SCAN0 predicts that In3GaN4 (indium gallium nitride) (No. 166) (at 7.5 gigapascals) has a computed band gap of 2.69 eV.
SevenNet-l3i5 (machine-learned potential) gives intermetallic CrIr3 (No. 194) (+2.25% axial strain in the [0001] direction) an energy relative to the unstrained cell of 8.115 meV/atom and a uniaxial stress, positive in tension of 8.427 GPa.
DFT (PBEsol) predicts that CsLiZrF6 (P312) has a hole mass (harmonic mean over directions) of 2.389 m_e.
hybrid DFT (HSE06) predicts that intermetallic MoRhNi2 (No. 123) has a net moment of 0.30 μB per atom.
DFT (PBEsol) gives Ba3As2S8 (No. 164) an energy of formation of -1.12 eV per atom.
WC predicts that PbBi2O6 (lead bismuth oxide) (No. 162) has a computed smallest direct gap of 1.199 eV.
hybrid DFT (HSE06) predicts that CuPdSn2S6 (copper palladium tin sulfide) (No. 8) has a computed band gap of 1.12 eV.
DFT (PBEsol) gives GdLa3O (P4/mmm) a volume of 26.3 Å³ per atom.